Computed values

Ca8Hg6AlCd in Cmmm was studied in vdW-DF-C09 (remark: doubtful: it includes the strain energy of another functional's geometry), where its heat of formation equals -0.56 eV/atom.
Within PET-OMat-S (machine-learned potential), PbSnCdTe3 in Imm2, no. 44 (remark: without LO-TO splitting) is found to have a maximum zone-center phonon frequency (no LO-TO splitting) of 109 cm^-1.